First-principles data

| Formula | Space group | Case | Method | Remark | Result | measured |
|---|---|---|---|---|---|---|
| NbTi2N3 | No. 139 | - | PET-OMAD-S (machine-learned potential) | - | volume 10 Å³ per atom | - |
| In4Se3S | No. 156 | S-site Cl (Cl_{S}), 1/4 substitution | PBE+D3(BJ) | doubtful | substitution energy 0.5 eV | - |
| Be | No. 194 | neutral vacancy (V_{Be}), 36 atoms per supercell, pure elements as reference | PBE | doubtful | formation energy 0.9 eV | Be (hcp, P63/mmc): vacancy formation energy = 0.86 eV |
| Al3ScO6 | No. 164 | (10-10) surface plane, 8.2 Å thick layer | SevenNet-l3i5 (machine-learned potential) | - | surface energy 1.1 J/m² | - |
| monoclinic HfO2 | No. 14 | (010) surface plane, 5.2 Å thick layer | LAK | doubtful: it includes the strain energy of another functional's geometry | surface energy 2.9 J/m² | - |
| Cu3Au-type Ir3Zr | - | (111) surface plane, 4.6 Å thick layer | PET-OMat-S (machine-learned potential) | - | surface energy 2.2 J/m² | - |
| AuAg | No. 123 | - | EAM (force field) | - | volume 17 Å³ per atom | - |
| quartz (SiO2) | No. 154 | (0001) surface plane, 11.0 Å thick layer | PBE+D3 | - | electron affinity 4.8 eV | SiO2 (amorphous): electron affinity = 0.9 eV (298 K) |